DFT results

We ran LAK with a full core hole on r²SCAN geometries on an O atom (neighbours Ga at 1.90 Å (which has 3 O), In at 2.15 Å (6 O), In at 2.20 Å (5 O); 3.25 Å from the defect) at an O vacancy (charge 0; the missing O was bonded to 2 Ga and 1 Zn; nearest metals Ga at 1.6 Å, Ga at 1.7 Å, Zn at 2.7 Å, Ga at 3.4 Å and Zn at 3.5 Å) in non-crystalline In–Ga–Zn oxide with [In]:[Ga]:[Zn] = 2:3:1 (remark: such values missed their lab check; a learned potential made the glass) and found that its ΔE_onset (O K-edge XAS, relative to the same atom without the defect) is -0.31 eV and its O K-edge absorption centroid shift relative to the same atom without the defect is 0.06 eV. When an O atom (of a hydroxyl; neighbours Zn at 1.96 Å (which has 5 O), Zn at 2.11 Å (5 O), In at 2.26 Å (5 O); H at 0.974 Å; 0.97 Å from the defect) at interstitial H (charge +1; as a hydroxyl; nearest metals Zn at 2.3 Å, Zn at 2.4 Å, In at 2.5 Å, Ga at 2.7 Å and Ga at 3.4 Å) in amorphous InGaZnO4 of low density (5.53 g/cm³) is calculated with LAK with a full core hole on r²SCAN geometries (remark: such values missed their lab check; a learned potential made the glass), the ΔE_onset (O K-edge XAS, relative to the same atom without the defect) is 2.35 eV and the O K-edge absorption centroid shift relative to the same atom without the defect is 0.91 eV. We ran LAK with a full core hole on r²SCAN geometries on the O atom (of those within 4 Å) whose 1s level changes most at an O vacancy (charge 0) in non-crystalline In–Ga–Zn oxide with [In]:[Ga]:[Zn] = 4:2:3 (remark: such values missed their lab check; a learned potential made the glass; some sites may ionize in a larger cell; some sites include a lasting rearrangement of the glass) and found that its mean change in the O K-edge absorption threshold of each atom on introducing the defect, over the 3 O atoms bonded to 2 In, 1 Ga and 1 Zn is -0.16 eV, its O K-edge onset shift relative to the same atom without the defect, averaged over the 4 sites bonded to 3 In and 1 Zn is -0.34 eV, its mean change in the O K-edge absorption threshold of each atom on introducing the defect, over the 4 O atoms bonded to 1 In, 1 Ga and 1 Zn is -0.32 eV, its 23-site average of the O K-edge NEXAFS centroid shift with respect to the same atom in the defect-free cell is -0.01 eV, its ΔE_centroid (O K-edge XAS, same atom with defect minus without, min over 23 sites) is -0.34 eV and its O K-edge absorption centroid shift relative to the same atom without the defect, maximum over 23 sites is 0.40 eV. When an O atom (neighbours Ga at 1.85 Å (which has 4 O), Ga at 1.88 Å (5 O), Ga at 1.93 Å (4 O); 2.61 Å from the defect) at an O vacancy (charge 0; the missing O was bonded to 2 Ga and 1 Zn; nearest metals Ga at 1.4 Å, Zn at 1.7 Å, Ga at 1.8 Å, Zn at 3.3 Å and Ga at 3.5 Å) in amorphous Ga-Zn oxide (Ga:Zn = 2:1) is calculated with LAK with a full core hole on r²SCAN geometries (remark: such values missed their lab check; a learned potential made the glass), the ΔE_onset (O K-edge XAS, relative to the same atom without the defect) is -0.68 eV and the O K-edge absorption centroid shift relative to the same atom without the defect is -0.08 eV. We ran LAK with a full core hole on r²SCAN geometries on an O atom (of a hydroxyl; neighbours Zn at 2.02 Å (which has 4 O), Zn at 2.04 Å (4 O), Zn at 2.20 Å (5 O); H at 0.972 Å; 0.97 Å from the defect) at interstitial H (charge +1; as a hydroxyl; nearest metals Zn at 2.4 Å, Zn at 2.4 Å, Zn at 2.6 Å, Zn at 2.7 Å and Zn at 2.7 Å) in a-In-Zn-O (cation ratio In:Zn = 1:5) (remark: such values missed their lab check; a learned potential made the glass) and found that its ΔE_onset (O K-edge XAS, relative to the same atom without the defect) is 1.82 eV and its O K-edge absorption centroid shift relative to the same atom without the defect is 0.70 eV. We ran r²SCAN with half a core hole on an O atom (neighbours Zn at 1.94 Å (which has 4 O), Zn at 2.02 Å (4 O), Zn at 2.13 Å (3 O), In at 2.15 Å (5 O); 2.59 Å from the defect) at an O vacancy (charge 0; the missing O was bonded to 1 In and 3 Zn; nearest metals Zn at 1.5 Å, Zn at 1.6 Å, Zn at 1.6 Å, In at 2.4 Å and Zn at 3.6 Å) in non-crystalline In–Ga–Zn oxide with [In]:[Ga]:[Zn] = 1:1:4 (remark: such values missed their lab check; a learned potential made the glass) and found that its ΔE_onset (O K-edge XAS, relative to the same atom without the defect) is -0.60 eV and its O K-edge absorption centroid shift relative to the same atom without the defect is -0.14 eV. When an O atom (neighbours Ga at 1.83 Å (which has 4 O), Ga at 1.85 Å (4 O), In at 2.24 Å (5 O); 2.34 Å from the defect) at an O vacancy (charge +2; the missing O was bonded to 2 Ga and 1 Zn; nearest metals Ga at 2.1 Å, Ga at 2.4 Å, Ga at 2.8 Å, Ga at 3.0 Å and Zn at 3.2 Å) in amorphous In-Ga-Zn oxide (In:Ga:Zn = 1:4:1) is calculated with r²SCAN with half a core hole (remark: such values missed their lab check; a learned potential made the glass), the ΔE_onset (O K-edge XAS, relative to the same atom without the defect) is 0.49 eV and the O K-edge absorption centroid shift relative to the same atom without the defect is -0.19 eV. When an O atom (neighbours Ga at 1.86 Å (which has 4 O), Ga at 1.93 Å (5 O), In at 2.06 Å (5 O); 3.76 Å from the defect) at an O vacancy (charge 0; the missing O was bonded to 3 Ga; nearest metals Ga at 1.5 Å, Ga at 1.6 Å, Ga at 2.3 Å, In at 3.5 Å and Ga at 3.7 Å) in a-In-Ga-O (cation ratio In:Ga = 1:5) is calculated with LAK with a full core hole on r²SCAN geometries (remark: such values missed their lab check; a learned potential made the glass), the ΔE_onset (O K-edge XAS, relative to the same atom without the defect) is -0.27 eV and the O K-edge absorption centroid shift relative to the same atom without the defect is 0.10 eV.